At the r²SCAN+rVV10 level, the reaction MoO2Br2 → MoO2Br* + Br* at a full inhibitor layer of bis(dimethylamino)dimethylsilane (bound by SiMe2(NMe2)2 → SiC4H12N* + C2H6N*; 1.3 per nm²), less one molecule per cell, on bare tungsten(110) (1.48 nm² supercell) (remark: an unconfirmed saddle; other bonds change too) shows a Bader charge of the reacting W atom at the transition state of 0.00 e, a Bader charge of the reacting Mo atom at the transition state of 1.47 e and a Bader charge of the reacting Br atom at the transition state of -0.54 e.